At the rev-vdW-DF2 level, the band of the N-C stretch of CH3 bonded to N (mixed with the N-C stretch of CH2 bonded to C and N; C-C stretch of CH3 bonded to C; the 2nd highest in wavenumber of 3 such; 2 modes per cell) at the reacting site after the step O-H* + Hf(NEtMe)4 → O-Hf(NEtMe)3* + HNEtMe on a-SiO<sub>2</sub> surface at a coverage of 4.1 OH/nm² (simulation cell of 1.5 nm²) (remark: one small patch, and a learned potential made the glass; the product may have lower forms) shows a mean bond length ⟨r⟩ of the stretching bonds of 1.464 Å.